Calculated properties

[optB86b-vdW] bilayer of PtSSe (S-Pt-Se from the bottom) on H-MoTe2 in AbA BcA stacking, sites lettered from the bottom, anions in capitals, strained to a common lattice (remark: not checked against measurements): out-of-plane potential difference (top minus bottom, in vacuum) = 176.9 mV, in-plane rigid-layer mode frequency = 21.1 cm^-1, rigid-layer breathing mode frequency = 27.6 cm^-1
[rev-vdW-DF2] bilayer of H-WSTe (Te-W-S from the bottom) on MoSe2 in AbA AcA stacking, sites lettered from the bottom, anions in capitals, strained to a common lattice (remark: not checked against measurements): out-of-plane potential difference (top minus bottom, in vacuum) = -1299.8 mV
[rev-vdW-DF2 in Quantum ESPRESSO on VASP's geometries] parallel bilayer of GaS on H-MoTe2 in AbA BccB stacking, sites lettered from the bottom, anions in capitals, strained to a common lattice (remark: not checked against measurements): out-of-plane potential difference (top minus bottom, in vacuum) = -39.8 mV
[optB86b-vdW] bilayer of α-In2Se3-type In2S3 (fourfold side down) midway between AbBcA BaAcB and AbBcA CbBaC stacking, sites lettered from the bottom, anions in capitals (remark: not checked against measurements; rough, as the gap is nearly or fully closed; a layer's own planes slip at some shifts, so it may keep its form only by symmetry): out-of-plane potential difference (top minus bottom, in vacuum) = -2593.7 mV
[rev-vdW-DF2] 1L H-MoSTe (S-Mo-Te, S side down) on 1L MoSe₂ in the AbA CaC configuration, sites lettered from the bottom, anions in capitals, strained to a common lattice (remark: not checked against measurements): out-of-plane potential difference (top minus bottom, in vacuum) = 1434.5 mV, in-plane rigid-layer mode frequency = 17.1 cm^-1, rigid-layer breathing mode frequency = 30.7 cm^-1
[rev-vdW-DF2] bilayer of WSSe (Se-W-S from the bottom) on WSe2 in AbA AbA stacking, sites lettered from the bottom, anions in capitals, strained to a common lattice (remark: not checked against measurements): out-of-plane potential difference (top minus bottom, in vacuum) = -705.8 mV
[rev-vdW-DF2] an antiparallel bilayer of ZrS2 on H-MoTe2 in AbA CbA stacking, sites lettered from the bottom, anions in capitals, strained to a common lattice (remark: not checked against measurements; rough, as the gap is nearly or fully closed): out-of-plane potential difference (top minus bottom, in vacuum) = -467.6 mV, in-plane rigid-layer mode frequency = 20.1 cm^-1, rigid-layer breathing mode frequency = 34.9 cm^-1
[optB86b-vdW] parallel-stacked bilayer WSi₂N₄ (AbBcBbA BcCaCcB), sites lettered from the bottom, anions in capitals (remark: not checked against measurements): out-of-plane potential difference (top minus bottom, in vacuum) = 141.0 mV, in-plane rigid-layer mode frequency = 15.0 cm^-1, rigid-layer breathing mode frequency = 27.5 cm^-1, mean on-site electrostatic potential of the top layer with respect to that of the bottom layer = 137.4 mV
[HSE06-D3(BJ) on r²SCAN+rVV10 geometries] 5-layer stack of BN in Ab Ba Ac Ba Ab stacking, sites lettered from the bottom, anions in capitals (remark: not checked against measurements): out-of-plane potential difference (top minus bottom, in vacuum) = 0.0 mV, out-of-plane 2D polarization (positive upward) = 0.000 pC/m
[HSE06-D3(BJ) on r²SCAN+rVV10 geometries] antiparallel stack of one upper ZrS₂ layer and one lower GaSe layer with the AbbA BaC stacking pattern, sites lettered from the bottom, anions in capitals, strained to a common lattice (remark: not checked against measurements): out-of-plane potential difference (top minus bottom, in vacuum) = -18.8 mV
[HSE06-D3(BJ) on r²SCAN+rVV10 geometries] 5-layer stack of MoS2 in AbA BcB CbC BaB AcA stacking, sites lettered from the bottom, anions in capitals (remark: not checked against measurements): out-of-plane potential difference (top minus bottom, in vacuum) = -153.6 mV, out-of-plane 2D polarization (positive upward) = -1.360 pC/m
[rev-vdW-DF2] monolayer of PtS₂ stacked on an identically oriented HfS₂ monolayer in the AbC AbC arrangement, sites lettered from the bottom, anions in capitals, strained to a common lattice (remark: not checked against measurements): out-of-plane potential difference (top minus bottom, in vacuum) = -124.4 mV, in-plane rigid-layer mode frequency = 20.7 cm^-1, rigid-layer breathing mode frequency = 31.3 cm^-1